First-principles data

## Zr₂MnAl (space group P4/mmm, No. 123)
r²SCAN results
mean spins with what they induce (Mn): 2.84 μB

## SrRuTeO6 (space group P312)
HSE06 results
calculated least direct gap: 2.00 eV

## ZrNiPt₂ (space group P4/mmm, No. 123)
r²SCAN results
reflectance (450 nm): 62 %
reflectance (550 nm): 57 %
reflectance (633 nm): 59 %
reflectance (650 nm): 59 %

## LaYPdGa (space group Amm2, No. 38)
r²SCAN results
permittivity at 633 nm (ε1): -3.8
permittivity at 633 nm (ε2): 16

## NiCo5Te8 (space group F-43m)
r²SCAN results
states at the Fermi level: 0.38 per eV per atom

## Ca₈Ir₂Cu (space group Cm, No. 8)
r²SCAN results
mean Bader basin volume (Ca): 19.3 Å³
mean Bader basin volume (Ir): 59.4 Å³
mean Bader basin volume (Cu): 51.3 Å³

## Sc2CoSi2 (space group Pbam)
r²SCAN results
Curie Weiss temperature: -106 K

## NbRu₃Al₂ (space group P4/mmm, No. 123)
r²SCAN results
volume: 14.2 Å³ per atom

## Sc₃Ir₂In₃ (space group P-62m, No. 189)
r²SCAN results
states at the Fermi level per eV per atom of its element (Sc 3d): 0.59
states at the Fermi level per eV per atom of its element (Ir 5d): 0.41
states at the Fermi level per eV per atom of its element (In 5s): 0.029
states at the Fermi level per eV per atom of its element (In 5p): 0.51

## MgMoNi₁₄ (space group P4/mmm, No. 123)
r²SCAN results
states at the Fermi level: 0.94 per eV per atom

## CaSc2Ag3 (space group P4/mmm)
r²SCAN results
width of hyperbolic range: 0.00 eV
mean interband ε2 from 800 to 2500 nm: 21

## Ir3In2S2 (space group R-3m), 193Ir Mössbauer spectrum
r²SCAN results
isomer shift against Ir metal (Ir): -1.12 mm/s

## CeBr3Cl (space group Imma)
r2SCAN+rVV10 shifted to the HSE06 gap results
refractive index at long wavelengths: 2.09
electronic permittivity: 4.38
refractive index at 589 nm: 2.40
birefringence at long wavelengths: 0.372
birefringence at 589 nm: 0.492
onset of direct absorption at 1 per μm: 2.17 eV

## ordered CuIn₁.₅Ga₄.₅ (space group Immm, No. 71)
r²SCAN results
electrons per atom (filled shells, Cu 3d): 9.7
band centre from the Fermi level (filled shells, Cu 3d): -3.51 eV
electrons per atom (filled shells, In 5s): 1.3
band centre from the Fermi level (filled shells, In 5s): -4.17 eV
electrons per atom (filled shells, In 5p): 1.5
band centre from the Fermi level (filled shells, In 5p): -4.38 eV

## ordered Hf₀.₅Zr₀.₅Ni₃ (space group P6₃/mmc, No. 194)
r²SCAN results
mean Bader charge (Hf): 1.64 e
mean Bader charge (Zr): 1.59 e
mean Bader charge (Ni): -0.54 e

## CsLuCdTe₃ (space group Cmcm, No. 63)
r2SCAN+rVV10 results
mean Bader basin volume (Cs): 39.1 Å³
mean Bader basin volume (Lu): 16.2 Å³
mean Bader basin volume (Cd): 21.8 Å³
mean Bader basin volume (Te): 46.5 Å³

## Ba₂MgAu₂ (space group Ibam, No. 72)
r²SCAN results
interband ε2 (0.5 eV): 62
interband ε2 (0.75 eV): 38
interband ε2 (1 eV): 27
interband ε2 (1.25 eV): 22
interband ε2 (1.5 eV): 19
interband ε2 (2 eV): 13

## Pt₆B (space group Fddd, No. 70)
r²SCAN results
states at Fermi level with spin-orbit coupling: 0.86 per eV per atom
cohesive energy with spin-orbit coupling: 5.38 eV/atom

## KBa₃RuO₆ (space group R-3c, No. 167)
r²SCAN results
nearest neighbours (Ru–O): 2.00 Å
nearest neighbours (K–O): 2.61 Å
nearest neighbours (Ba–O): 2.72 Å

## Sc₃Ni₂₀P₆ (space group Fm-3m, No. 225)
r²SCAN results
interband ε2 (3 eV): 13
interband ε2 (5 eV): 7.3

## PbMnIn₄S₈ (space group R3m, No. 160)
r²SCAN results
field gradient Vzz (Pb): 15.9 ×10²¹ V/m²
field gradient's asymmetry (Pb): 0.00
field gradient Vzz (Mn): -0.33 ×10²¹ V/m²
field gradient's asymmetry (Mn): 0.00
quadrupole coupling size (Mn): 2.61 MHz
highest NQR line (Mn): 0.783 MHz

## Ag₆V₂O₅(AsO₄)₂ (space group C2/c, No. 15)
r²SCAN results
elastic constant (C11): 124 GPa
elastic constant (C12): 63.9 GPa
elastic constant (C13): 75.8 GPa
elastic constant (C22): 84.3 GPa
elastic constant (C23): 68.2 GPa
elastic constant (C33): 141 GPa

## Na₃VO₂(HIO₆)·5H₂O (space group P-1, No. 2)
r2SCAN+rVV10 results
electron mass (at 15° from the normal to the ab plane): 14 m_e

## Ca₃Cu₂In₇ (space group R-3m, No. 166)
r²SCAN results
mean Bader basin volume (Ca): 16.5 Å³
mean Bader basin volume (Cu): 18.3 Å³
mean Bader basin volume (In): 28.9 Å³